First-principles data

the Sb2TeSe2 (0001)/CsAuCl3 (112) interface was studied in r2SCAN+rVV10, where its interfacial work of separation equals 0.22 J/m2, its minimum interfacial distance equals 3.26 Å and its dipole-induced potential shift at the interface equals -0.87 eV.
a film of Cu (111) on Sn-terminated Ti2SnC (0001) was studied in r2SCAN+rVV10, where its interfacial work of separation equals 2.49 J/m2, its effective work of adhesion min(W_sep, 2γ_metal) equals 2.49 J/m2, its contact angle equals 70 deg and its separation between the metal and substrate slabs equals 2.32 Å.